Computed values

The (010) facet of MnCoGe (manganese cobalt germanide) (space group Pnma) (film thickness 3.7 Å) was studied in HSEsol, where its workfunction equals 4.11 eV.
Within r2SCAN, substitutional Ni on the Sn site (Ni_Sn) in NiAs-type SnCu (space group P6₃/mmc) (1 out of 16) is found to have a lattice parameter a of 4.092 Å, a c lattice constant of 5.014 Å, a ⟨d⟩ from the doped site to its 6 NNs of 2.588 Å and a relative variation of the volume per atom of -2.215 %.
Within HSE06, the (110) facet of intermetallic VIr₂Zn (space group P4/mmm) (film thickness 7.9 Å) is found to have a workfunction of 4.96 eV.
Within HSE06, intermetallic Au₅Ag (space group Cmmm) (remark: doubtful) is found to have an electronic density of states near the Fermi level (within about 0.4 eV) of 0.221 states/eV per atom.
CdSiN₂ (space group Pna2₁) was studied in HISS, where its calculated widest DOS gap near the Fermi level EF equals 3.545 eV and its calculated ε(lowest unoccupied) − ε(highest occupied) equals 3.545 eV.
Within PBEsol, a slab cut parallel to the (001) plane of ZrMnGe (zirconium manganese germanide) (film thickness ~14 Å, plane indexed on the ordered lattice, Hf replacing the outermost Zr atoms) is found to have a mean nearest-neighbour distance of 2.542 Å, a geometric thickness (center to center of the outermost atoms) of 10.41 Å and a substituent–host NN distance in the slab of 2.660 Å.
Within r2SCAN, a neutral Ti vacancy (5-fold site) in BaTi2AlO6 (space group Cm) (30-atom cell) is found to have a total spin moment ms of the cell of 1 μB and a maximum atom-resolved spin moment of 0.378 μB.
The (001) facet of Ni₄ZnO₅ (nickel zinc oxide) (space group Immm) (film thickness 14.6 Å) was studied in r2SCAN (remark: not the ground state), where its surface energy equals 1.98 J/m2.